We ran DD-PBE0 on HSE06 geometries on Ti_{Al}–Ga_{Al} in wurtzite AlN in P6_3mc, No. 186 (defect charge 0, electron spin 1/2, point symmetry ~C1) and found that its net spin on all the Al atoms is 0.04 electrons, its net spin on all the Ga atoms is 0.01 electrons, its net spin on all the N atoms is 0.08 electrons and its net spin on all the Ti atoms is 0.87 electrons.
We ran DD-PBE0 on HSE06 geometries on Mg on Al's site in theta-Al2O3 in C2/m (charge +1, spin 1, on the Al site with 6 O at a mean 1.93 Å, about Cs symmetry) and found that its net spin on all the Al atoms is -0.03 electrons, its net spin on all the Mg atoms is -0.01 electrons and its net spin on all the O atoms is 2.03 electrons.